According to HSE06 on r2SCAN geometries, an O atom (bonded to 2 In and 1 Ga; 2.42 Å from the defect) at interstitial H (charge -1; as a hydroxyl; nearest metals In at 2.6 Å, In at 2.6 Å, In at 2.8 Å, In at 2.9 Å and In at 3.3 Å) in amorphous In-Ga-O with In:Ga = 2:1 (remark: such values missed their lab check; a learned potential made the glass; metals trap two of the electrons, and in HSE06 such forms are almost never as stable as charge +1) has a C_Q(¹⁷O) of 4.66 MHz.
At the r2SCAN+rVV10 level, the reaction La(CH3COO)2* + Cl* + CH3COOH(g) → La(CH3COO)3* + HCl(g) at a top La atom (originally bonded to 8 Cl) on LaCl3(10-10) (1.96 nm² cell) (remark: not checked against measurements) shows an energy change on ligand uptake of -0.12 eV.